Calculations on the (001) surface of MnCu2Zn6 (C2/m) (11.3 Å film) with r2SCAN+rVV10 (remark: not the ground state) yield a DOS within ~0.2 eV of EF of 0.388 states/eV per atom and a maximum spin magnetic moment on a single atom of 3.829 μB.
Calculations on a (100)-oriented NbRu5 surface (Cmmm) (5.7 Å film) with optB88-vdW yield a DOS within ~0.2 eV of EF of 1.599 states/eV per atom.